Simulation summary

a polar-face SiO2/4H-SiC structure with one Si atom near the interface replaced by C (5.8 Å into the 4H-SiC from interface 1, the Si face, (0001), of 4H-SiC against SiO2, at a site bonded to 4 C) was studied in TASK (remark: one site in one model; shallow levels aren't counted), where its stable charge across the gap of 4H-SiC equals 0.00 e.